{"formula": "short-circuited NiAl(001)/AlN(0001)/NiAl(001) capacitor with a wurtzite film and Ni-terminated electrodes", "case": "8 cation planes in the film, lattice mismatch taken up by straining the CsCl-type NiAl, sharp-interface monodomain model", "xc": "PBEsol on r2SCAN+rVV10 geometries", "remark": "the same calculation in r2SCAN+rVV10 missed its lab check; the electrode is strained by up to 6.0%; includes any change in the interface's bonding", "electron barrier change ΔΦ_n upon polarization switching (away from the electrode minus toward it) [eV]": 0.56}